r²SCAN+rVV10 gives an I atom (bonded to Ti of the surface) of reacted SiH2I2 (split into H2ISi (on O and Ti) and I (on Ti)) on bare TiO₂ anatase (101) surface (surface coverage 0.86 nm⁻²) (remark: other products may be lower) a length of the I-Ti bond to the substrate of 2.70 Å and a height above the topmost non-hydrogen atom of the adsorbate-free surface of 1.9 Å.